Simulation summary

Ti4BN2 (space group Cmcm, no. 63), isolated Fe impurity by GGA-PBEsol → solution energy of Fe on the B site 0.45 eV, B-site substitutional solution enthalpy of Fe at solute saturation 0.96 eV, change in supercell volume on replacing one boron atom with iron 5.3 Å³